Computed values

Compound  Symmetry  Functional  E_f [eV atom⁻¹]
Sc4Co3Ga  P4/mmm  r²SCAN  -0.42
Ba₃GeSe₅  Pnma  r2SCAN+rVV10  -1.78